When the N_O–Ti_Mg complex in MgO (Fm-3m, cubic) (charge +2, spin 1/2, about C2v symmetry, nucleus: Mg with 5 O at 2.06 to 2.10 Å and 1 N at 2.25 Å, 2.25 Å from the atom with the most spin) is calculated with DFT-HSE06, the CQ(²⁵Mg) is 1.29 MHz, the ηQ is 0.18, the Voronoi spin population of the atom is -0.003 electrons, the site-projected net spin of s character (PAW sphere) is -0.001 electrons and the integrated p spin density inside the atomic PAW sphere is -0.001 electrons.